compound; space group; functional; volume [Å³/atom]
Ru3Rh; P-6m2; DFT (PBEsol); 13.4